Computed values

cubic GaB3P4 (P-43m, No. 215) | PET-MAD-S 1.6 (machine-learned potential) | average volume per atom: 13.6 Å³/atom